First-principles data

According to optPBE-vdW, ytterbium indium carbide (Yb<sub>3</sub>InC) in Pm-3m has a DOS within ~0.4 eV of E<sub>F</sub> of 1.300 states/eV per atom.
At the PET-MAD-S 1.6 (machine-learned potential) level, a neutral tantalum-on-tungsten antisite defect (Ta<sub>W</sub>) (next to 4 Ta, 1 V and 9 W) in intermetallic TaVW<sub>4</sub> in P4/mmm (vs. pure elements, 24 atoms/cell) shows an energy of formation of 0.09 eV.
According to r²SCAN, a gold atom occupying a lead lattice site (AuPb) (next to 2 S, 1 Se and 3 Te) in Pb<sub>5</sub>SSe<sub>2</sub>Te<sub>2</sub> in Cm (1 of 15 replaced) has an a-axis length of 14.85 angstrom, a cell parameter along the b axis of 4.440 angstrom, a unit-cell parameter c of 10.88 angstrom, an average distance from the dopant site to its 6 nearest neighbors of 3.096 angstrom and a volumetric strain based on volume per atom of -1.756 %.
According to LDA, a sulfur atom occupying an oxygen lattice site (SO) (site 5 of 7) in barium titanium oxide (Ba<sub>2</sub>Ti<sub>13</sub>O<sub>22</sub>) in Cmce (1 of 44 replaced) (remark: doubtful: it includes the strain energy of another functional's geometry) has a substitutional energy of 4.74 eV.
At the OFR2 level, Y substituting for Ta in Hf2TaS4Se2 in P3m1 (1 in 4) shows a DOS within ~0.4 eV of E<sub>F</sub> of 0.217 states/eV per atom.
At the MS-B86bl level, an antimony atom occupying a chromium lattice site (SbCr) in intermetallic Cr<sub>2</sub>Ir in Fd-3m (1 of 16 replaced) shows a DOS within ~0.4 eV of E<sub>F</sub> of 0.803 states/eV per atom.
At the PBEsol level, the (0 0 1) surface of intermetallic Ta<sub>6</sub>W<sub>5</sub>Al in Immm (d<sub>slab</sub> = 20.5 Å) shows a surface energy γ of 3.19 J/m^2.
At the MACE-MPA-0 (machine-learned potential) level, a neutral molybdenum-on-selenium antisite defect (Mo<sub>Se</sub>) in MoVS<sub>2</sub>Se<sub>2</sub> in P-6m2 (vs. pure elements, 24 atoms/cell) (remark: doubtful: it includes the strain energy of another functional's geometry) shows an energy of formation of 3.57 eV.
According to r²SCAN, intermetallic Cu<sub>4</sub>Pd<sub>3</sub>In<sub>3</sub>Sn<sub>2</sub> in Cm has a calculated density of 8.520 g/cm^3, a ⟨d<sub>NN</sub>⟩ of 2.559 angstrom and an average distance between Pd and its 10 nearest neighbours of 2.823 angstrom.
At the r2SCAN+SOC level, the (1 1 0) surface of francium niobium bromide (Fr<sub>2</sub>NbBr<sub>6</sub>) in Fm-3m (d<sub>slab</sub> = 15.2 Å) shows a DOS within ~0.2 eV of E<sub>F</sub> of 1.283 states/eV per atom.
At the rev-vdW-DF2 level, Ga<sub>2</sub>SbS<sub>4</sub> in I4/m shows a DOS within ~0.2 eV of E<sub>F</sub> of 0.642 states/eV per atom.
At the HSE06 level, the (0001) surface of Ir7Rh2 in P-31m (13.2 Å film) (remark: doubtful: it includes the strain energy of another functional's geometry) shows a surface energy γ of 2.64 J/m^2.